Q: What does r²SCAN+rVV10 give for ordered Na0.5Li0.5I [No. 26]?
A: The lowest optical phonon frequency at Γ is 19 cm⁻¹, the highest zone-centre phonon wavenumber with the longitudinal-optical (LO) correction is 323 cm⁻¹ and the mean polar phonon frequency is 135 cm⁻¹.

Task: estimate the PBEsol result for ThSnSe (thorium tin selenide) [No. 129].
Answer: bulk resistivity at room temperature 11.9 uOhm cm